Simulation summary

N diffusion along the Σ3(112)[1-10] symmetric tilt GB in fcc Ir by r2SCAN (remark: this method missed its lab check) => interstitial N Em ∥ [1-10] 0.68 eV, interstitial N Em ∥ [11-1] 1.45 eV
amorphous oxide with a metal composition of In:Ga:Zn = 1:1:2, Zn atom (bonded to 5 O; 3.17 Å from the defect) at an O vacancy (charge +2; the missing O was bonded to 2 Ga and 1 Zn; nearest metals Zn at 2.6 Å, Ga at 2.9 Å, Ga at 3.0 Å, Zn at 3.1 Å and Zn at 3.2 Å) by LAK on r2SCAN geometries (remark: such values missed their lab check; a learned potential made the glass; includes a lasting rearrangement of the glass) => ⁶⁷Zn C_Q -28.1 MHz
Ba/Ta co-doped orthorhombic Pbcn Hf₀.₅Zr₀.₅O₂ with 6.25% Ba and 12.5% Ta on the cation sites, cell and ions relaxed to zero stress, single Hf₁₃Zr₁₃Ta₄Ba₂O₆₄ SQS cell by r2SCAN+rVV10 (remark: not checked against measurements) => total energy difference with respect to the polar Pca2_1 polymorph 10.8 meV per formula unit
initially bare TiN(100), after adding 8.4 Cl per nm², one impact of a neutral 50 eV Ar atom, normal incidence, aimed 0.1 Å from the highest atom (Cl), path passing 0.10 Å from Cl 2.2 Å above the top and 0.10 Å from Ti at the top, slab at 0 K, at peak force on the projectile by RPBE on r2SCAN geometries (remark: not checked against measurements; one trajectory, not a mean) => potential energy relative to the slab at rest and the projectile at infinity 25.59 eV
clean Si₀.₅Ge₀.₅(100)-p(2×2) with buckled dimers, C atom (bonded to H, 2 C and Ru; one of 5 alike) of intact adsorbed Ru(EtCp)2, 0.82 nm⁻² coverage by HSE06 ΔSCF on r2SCAN+rVV10 geometries (remark: its lab check passed, but had no case like this; one random arrangement of the alloy; partly dissociated, with a bond stretched by over 18%) => BE(C 1s) relative to E_vac of the surface prior to adsorption (single-line experimental calibration) 289.96 eV
rearranged form of fluorinated hexagonal La2O3(0001), with F, after adsorbing 1.7 HF per nm², reaction HF(g) → HF(surface, split or whole), 1.20 nm² cell by RPBE//r2SCAN+rVV10 (remark: not checked against measurements; a rebuilt layer, which a real surface needn't reach) => ΔEr averaged over coverage from 0 to this value -0.62 eV, mean reaction energy between 0.8 nm⁻² and this coverage -0.79 eV
a-InZnO (In:Zn = 2:1), In atom (with a share of the trapped electrons; neighbours O at 2.12, 2.13, 2.22 and 2.25 Å; nearest metal In at 2.85 Å; 1.96 Å from the defect) at an O vacancy (charge 0; the missing O was bonded to 3 In and 1 Zn; nearest metals In at 2.0 Å, In at 2.1 Å, In at 2.5 Å, Zn at 2.8 Å and In at 3.0 Å) by HSE06 ΔSCF on r2SCAN geometries (remark: not checked against measurements; a learned potential made the glass; it may ionize in a larger cell) => EB(In 3d) − ⟨EB(In 3d, defect-free film)⟩ -0.26 eV
dissociation of adsorbed AlCl₃ into AlCl₂* and Cl* on the Al/Sc-terminated (111) surface of Al₃Sc at a Cp precoverage of 3.0 nm⁻², slab cell with a surface area of 2.03 nm² by rev-vdW-DF2 (remark: the saddle has no imaginary mode on a rigid slab; the surface itself rearranges; may include a further rebuilding of the surface) => d(Al–Cl) at the transition state for the bond being cleaved 2.36 Å, Bader charge on the adsorbate in the transition state (net) -1.15 e, zero-point energy correction to the forward activation energy -0.01 eV
tantalum monocarbide (space group Fm-3m), bismuth substituting for tantalum by r2SCAN => partial charge on bismuth from Bader analysis 1.49 e, local magnetic moment on Bi 0 μB, defect relaxation volume 10.2 Å^3, shortest Bi-C interatomic distance 2.33 Å
the gas-phase protolysis TiHCl3 + H2 → TiH2Cl2 + HCl by collision-limit rate theory on PW6B95-D3(BJ)//ωB97X-D3(BJ) (remark: the same calculation in ωB97M-V missed its lab check on rates; no saddle was found, and the real rate may be far lower) => upper bound on log10(k∞/cm³ molecule⁻¹ s⁻¹) at 100 °C -34.1, upper bound on log10(k∞/cm³ molecule⁻¹ s⁻¹) at 200 °C -28.5, upper bound on log10(k∞/cm³ molecule⁻¹ s⁻¹) at 300 °C -24.8, upper bound on log10(k∞/cm³ molecule⁻¹ s⁻¹) at 400 °C -22.3
gas-phase dissociation B(NMe2)⁺ → B + NMe2⁺ (rearranged) by ωB97M-V//ωB97X-D3(BJ) (remark: not checked against measurements) => ΔE of dissociation at 0 K 2.58 eV
amorphous InGaZnO₄ surface with 6.9 OH groups per nm², band of the bend of OH bonded to two Zn (mixed with the Mo-O stretch of O bonded to Ga and Mo; one mode per cell) at the reacting site before the step O-H* + O-MoO2Cl* → (O)2MoO2* + HCl (earlier: MoO2Cl2 binds at O-H and loses Cl as HCl), 1.2 nm² per periodic cell by PBEsol (remark: not checked against measurements; one small patch, and a learned potential made the glass) => IR intensity per cell with the field normal to the surface 0.7 km/mol
SiHCl₃ on the Ni-terminated (100) surface of δ-Ni₂Si (axes b < a < c) bearing 2.9 CH₂CHCH₂ species per nm², slab cell with a surface area of 1.05 nm² by rev-vdW-DF2 (remark: the layer rearranges into a higher form than its reference, and a lower one may exist; a pose with a barely broken bond is lower; an adsorbed state may be short-lived) => net charge of the adsorbed species by Bader analysis -0.28 e, ΔWF on adsorption 0.53 eV, highest-frequency harmonic mode of the adsorbate 1841 cm⁻¹
a-InZnO (In:Zn = 1:2), Zn atom (bonded to 5 O; 3.92 Å from the defect) at interstitial H (charge -1; as H on metal; nearest metals Zn at 1.6 Å, In at 1.9 Å, Zn at 2.1 Å, Zn at 2.6 Å and Zn at 3.2 Å) by r2SCAN (remark: not checked against measurements; a learned potential made the glass; usually not the lowest form at this charge; without the cell's charged background, about 0.2 eV higher per unit of positive charge; with the core hole its sign may differ) => initial-state contribution to the Zn 1s binding energy shift from the average over Zn atoms in the defect-free film -0.15 eV, initial-state Zn 1s core-level shift (CLS) from the same atom's binding energy in the pristine structure 0.03 eV
amorphous SiO₂ with a surface OH concentration of 4.1 per nm², reaction O-H* + O-Ni(acac)* → (O)2Ni* + Hacac (later ligand exchange; following O-H* + Ni(acac)2 → O-Ni(acac)* + Hacac; the grafted Ni is bonded to one O, one OH and one Si of the surface), in-plane supercell area 1.45 nm² by ωB97M-V//r2SCAN+rVV10 (remark: r2SCAN+rVV10 missed its lab check on barriers; a second program differs on some of this step's energies; a spin crossing wasn't calculated; a structure isn't fully relaxed; one patch of a glass that a learned potential made) => barrier height 0.99 eV, reverse barrier height with respect to the products in their adsorbed state 0.13 eV
one oxygen atom introduced into the amorphous Ni₅₅W₄₅ structure, in one cell, at the highest saddle of the easiest endless path, with nearby atoms Ni 1.85, W 2.04, W 2.05, W 2.07, Ni 2.14, W 2.49 Å away, without zero-point energy by RPBE on rescaled r2SCAN geometries (remark: not checked against measurements; the glass itself settled at a site, which makes this unsure; a most stable site has a host atom moved to another place, and a lower one may have been missed; for H in metallic glasses such barriers are mostly above the measured ones; a learned potential made the glass) => diffusion activation energy ED 1.67 eV
GaAs(110) surface with every top-layer Ga capped by one OH and every top-layer As capped by one H, reaction O-H* + WF6 → O-WF5* + HF (first ligand exchange), in-plane supercell area 1.35 nm² by transition-state theory on RPBE//r2SCAN+rVV10 (remark: r2SCAN+rVV10 missed its lab check on barriers) => log10 of the number of barrier crossings per second per free site from the gas at 1 Torr, 100 °C -16.0, log10 of the number of barrier crossings per second per free site from the gas at 1 Torr, 200 °C -12.6, log10 of the number of barrier crossings per second per free site from the gas at 1 Torr, 300 °C -10.4, log10 of the number of barrier crossings per second per free site from the gas at 1 Torr, 400 °C -8.9
hydroxylated bixbyite In₂O₃(111), OH_br density = 3.4 nm⁻² (br = bridging), reaction O-SnMe3* + H2O → O-SnMe2(OH)* + CH4 (co-reactant's ligand exchange; following O-H* + SnMe4 → O-SnMe3* + CH4; the grafted Sn is bonded to one O of the surface), in-plane supercell area 1.78 nm² by transition-state theory on rev-vdW-DF2//r2SCAN+rVV10 (remark: r2SCAN+rVV10 missed its lab check on barriers; a higher saddle may lie on the way; the barrier may be largely the molecule's release from another site) => log10 of the number of barrier crossings per second per free site from the gas at 1 Torr, 200 °C -7.6, log10 of the number of barrier crossings per second per free site from the gas at 1 Torr, 300 °C -6.1, log10 of the number of barrier crossings per second per free site from the gas at 1 Torr, 400 °C -5.1, log10 of the rate constant in s⁻¹ from the adsorbed state at 100 °C -9.9, log10 of the rate constant in s⁻¹ from the adsorbed state at 200 °C -5.3, log10 of the rate constant in s⁻¹ from the adsorbed state at 300 °C -2.2
interstitially incorporated Zr in amorphous HfO₂, charge state +3, EF at midgap, averaged over the lowest-energy site of each cell by PBEsol on r2SCAN geometries (remark: not checked against measurements; a learned potential made the glass; charge or spin leaves the guest in some cells; this method may prefer other sites) => heat of solution relative to bulk Zr -2.80 eV, E_sol vs. isolated Zr atom -9.59 eV
α-aluminium oxide, ruthenium substituting for aluminum, charge 0, spin 1/2, about C3 symmetry, nucleus: Al with 6 O at 1.85 to 1.99 Å, 3.54 Å from the atom with the most spin, mean of 3 alike by DD-PBE0 on HSE06 geometries => e²qQ/h of ²⁷Al -3.24 MHz, local spin population from Voronoi analysis 0.001 electrons
a-InZnO (In:Zn = 1:3), Zn atom (bonded to 4 O at 1.94 to 2.05 Å) (the lower in coupling of 2 such), defect-free, melt-quenched sample 5 by r2SCAN (remark: such values missed their lab check; a learned potential made the glass) => ⁶⁷Zn C_Q 13.8 MHz, quadrupolar asymmetry parameter ηQ 0.34
Rh(hfac) adsorbed on Rh(100), hfac: hexafluoroacetylacetonate by rev-vdW-DF2 (remark: this method missed its lab check; a bond is so stretched that an adsorbate may be little more than its pieces) => E_form (ref. Rh(s), H₂O(g), CH₄(g), HF(g), H₂(g)) 8.76 eV
(001)Si/SiO₂ structure, Si atom (bonded to 1 C at 1.86 Å and 3 Si at 2.33 to 2.40 Å; bonded to the added C; 0.7 Å into the Si from the interface) at a Si dangling bond (backed by three Si, a model of the Pb1 centre) with added CH3 (charge 0; 0.5 Å into the amorphous SiO2 from the interface) in a stack by HSE06 (remark: one small model of the interface) => ground-state intrinsic atomic orbital (IAO) charge on the silicon atom 0.21 e
pristine Al(111), ordered monolayer of the carboxylic acid C7H6O2 (R-COOH → RCOO* + ½ H2, R = phenyl), coverage 4.84 molecules nm⁻², 2 per surface cell by BEEF-vdW on rev-vdW-DF2 geometries (remark: this kind of calculation missed its lab check; such changes were mostly too negative; a thicker slab binds a little more weakly) => Φ_coated − Φ_uncoated -1.64 eV